DFT results

According to r2SCAN+rVV10+SOC, Sn2Te3 (space group R-3m, no. 166) has a volume per atom of 31.9 Å^3/atom.
According to r2SCAN+D3(BJ), Mg8Ga (space group I4/mmm, no. 139) has a volume per atom of 21.0 Å^3/atom.